DFT results

- monoclinic barium orthosilicate in P21/m, No. 11, (010) surface plane, 11.4-Å-thick slab: r2SCAN+D4 surface energy 0.7 J/m²
- Mo2RuNi, (100)-oriented slab, ~8 Å thick ({110} of the parent tetragonal lattice): BEEF-vdW density of states within about 0.2 eV of the Fermi level 0.916 states/eV per atom
- In2AlGa5Sb2As6 in Fmm2: DFT-r2SCAN hole mass (harmonic mean over directions) 0.082 m_e, energy of mixing from InAl3SbAs3 and InGa3SbAs3 in the Pmm2 structure 5.629 meV/atom
- cubic MgAuIn in F-43m, No. 216, (110) surface plane, 6.8-Å-thick slab: DFT-PBEsol density of states within about 0.2 eV of the Fermi level 0.552 states/eV per atom
- VMnRuCo in F-43m, (110) surface, 6.2 Å film: DFT-r2SCAN (remark: doubtful) magnetic moment 1.0 μB per atom
- Sr2Pd6CuAg3 in P-6m2: MACE-MPA-0 (machine-learned potential) formation energy -0.4 eV per atom
- triclinic ordered PbCdS0.5Se1.5 in P1, No. 1, point defect V_{Se}^{×} (site 1 of 3), 32-atom simulation cell, with respect to the elemental phases: r2SCAN+rVV10 (remark: doubtful: it includes the strain energy of another functional's geometry) formation energy 2.8 eV
- orthorhombic lanthanum cobaltite in Pnma, No. 62, (001) surface plane, 10.8-Å-thick slab: HISS largest spin moment on one atom 1.898 μB
- monoclinic ordered Hf0.5Zr0.5SnS4 in P2/m, No. 10: r2SCAN+D3(BJ) lattice constant a 6.391 Å, lattice constant b 3.644 Å, lattice constant c 11.83 Å
- tetragonal Ti4TaN4 in I4/m, No. 87: DFT-r2SCAN volume 11 Å³ per atom
- trigonal Ba3ScPb2O9 in P-3m1, No. 164: r2SCAN+rVV10 density of states within about 0.4 eV of the Fermi level 0.669 states/eV per atom
- GaAl2P3 in C2221, (110) surface, 10.4 Å film: DFT-HSE06 ionization energy 6.0 eV
- rhombohedral Ga4AlN2P3 in R3m, No. 160: PET-OMAD-S (machine-learned potential) lowest optical phonon at the zone centre (negative if imaginary) 57.25 cm⁻¹
- InAlN2 in R3m, neutral In-on-Al antisite (site 2 of 2), 32-atom cell: DFT-HSE06 calculated widest gap near the Fermi level 1.594 eV, calculated gap between filled and empty levels 1.594 eV; vs lab value: Al0.5In0.5N (alloy, wurtzite, P63mc): optical gap 2.56 eV (film, sputtered on sapphire, degenerate n-type 10^20-10^21 cm-3, Burstein-Moss shifted)
- monoclinic Cd2P3I in C2/c, No. 15, point defect Te_{I}, on 1 of 6 sublattice sites: DFT-r2SCAN substitution energy 1.4 eV
- Hf2RuSi2 in P4/mbm, neutral Hf vacancy, 30-atom cell, from the pure elements: DFT-HSE06 (remark: doubtful: it includes the strain energy of another functional's geometry) formation energy 4.3 eV
- In4As3Sb in Pmm2, neutral F interstitial, 32-atom cell, from the pure elements: WC (remark: doubtful: it includes the strain energy of another functional's geometry) formation energy -2.6 eV
- orthorhombic ordered Zr0.75Ti0.25N in Cmmm, No. 65, point defect V_{N}^{×} (next to 1 Ti and 5 Zr), 32-atom simulation cell, with respect to the elemental phases: DFT-HSE06 (remark: doubtful: it includes the strain energy of another functional's geometry) formation energy 3.1 eV
- LuScS2Br2, Se substituting for Br (next to 2 Lu) in a sheet, 1 in 12: r2SCAN+D3(BJ) net spin moment of the cell 1 μB, largest spin moment on one atom 0.683 μB
- Ga6P5As in P31m, (10-10) surface, 11.6 Å film: DFT-HSE06 ionization energy 5.8 eV
- Ca2LaYGa4Si2Ge2 in C2/m: r2SCAN+SOC (remark: doubtful: it includes the strain energy of another functional's geometry) energy of mixing from Ca2LaYGa4Si4 and Ca2LaYGa4Ge4 in the C2/m structure 3.544 meV/atom
- monoclinic ordered In0.75Ga0.25VO4 in C2, No. 5: DFT-r2SCAN volume 11 Å³ per atom
- In2F3 in C2/m: PET-OMAD-S (machine-learned potential) volume 18 Å³ per atom
- monoclinic pentavanadium octasulfide in C2/m, No. 12, point defect Au_{V} (site 1 of 3), on 1 of 10 sublattice sites: MACE-MPA-0 (machine-learned potential) substitution energy 2.8 eV
- LaYBi in I4/mmm: DFT-PBEsol (remark: without LO-TO splitting) highest zone-center phonon 139 cm⁻¹
- Sr2CaPt4Ga3 in C222, Co substituting for Pt (site 3 of 3), 1 in 12: DFT-HSE06 substitution energy 3.5 eV
- orthorhombic SnSeTe in Pnma, No. 62, (110) surface plane, 7.8-Å-thick slab: vdW-DF3-opt2 density of states within about 0.2 eV of the Fermi level 0.402 states/eV per atom
- monoclinic InSe2 in C2/m, No. 12, 2D form, thickness of 2 layers: HSE06+D3 calculated smallest direct gap 1.539 eV
- half-Heusler MgPdSb in F-43m, No. 216, (110) surface plane, 15.5-Å-thick slab: vdW-DF2 (remark: doubtful) density of states within about 0.2 eV of the Fermi level 0.431 states/eV per atom
- triclinic Fe2Co3Ni3 in P-1, No. 2: DFT-r2SCAN density of states within about 0.4 eV of the Fermi level 0.885 states/eV per atom, spin polarisation near the Fermi level -70.14 %, largest spin moment on one atom 2.743 μB
- La3Pt2CuIn3 in P31m, Gd substituting for La, 1 in 9: DFT-PBEsol lattice constant a 7.682 Å, lattice constant c 4.008 Å, mean distance from the doped site to its 11 nearest neighbours 3.212 Å, change in volume per atom -0.858 %
- Ta5WRu4 in P4/mmm, (110) surface, 9.0 Å film: DFT-r2SCAN surface energy 2.4 J/m²